First-principles data

According to hybrid DFT (HSE06), KSe2 in Cmc2_1 has a calculated VBM–CBM gap of 1.13 eV.

According to hybrid DFT (HSE06), Sr3Al2O6 (tristrontium aluminate) in P2_1/c has a cell volume per atom of 15.3 Å³ per atom.

According to DFT (r2SCAN), Ac2Hf2O5S2 in I4/mmm has a crystallographic density D_x of 7.71 g/cm^3, an energy above the convex hull of competing phases of 5 meV atom⁻¹ and a cohesive energy per atom of 7.05 eV/atom.

At the r2SCAN+rVV10 level, Ba2CaSb2 in I-42d (ISPIN = 1) shows a ΔE_f of -1.22 eV/atom.

According to r2SCAN, with independent particles, GeIrTe in P2_13 has a 193 nm k value of the film of 2.33, a real part of the film's complex refractive index at 193 nm of 1.64 and a thickness for OD 3 at 193 nm of 46 nm.

According to r2SCAN+rVV10, LaO(O2) in C2/m has a ΔE_f of -2.35 eV/atom.

According to DFT (r2SCAN), the Li4Mo3CrSi4B4P16(11-20) surface in R3m (ISPIN = 1) has a work function of 4.83 eV.

According to r2SCAN+rVV10, Ag2Mg7Cd4I18Br6 in P312 has a modulus of elasticity in shear of 10 GPa and an E of 26 GPa.

At the hybrid DFT (HSE06) level, Ba6Y2CoTa3O18 in R-3 shows a calculated minimum vertical gap between the valence and conduction bands of 4.68 eV and a calculated band-gap energy (incl. SOC) of 4.63 eV.

According to isotropic Eliashberg theory in r2SCAN, Ni3H2Se in I4/mmm has a r2SCAN-based critical temperature within the isotropic Migdal–Eliashberg formalism of 0.5 K.

According to DFT (r2SCAN), GaMoO2 in P2/c has a ΔE_f of -1.44 eV/atom.

According to DFT-PBEsol, LiHoMgWN4 in Pc (remark: 4f levels left out) has a calculated VBM–CBM gap of 2.41 eV.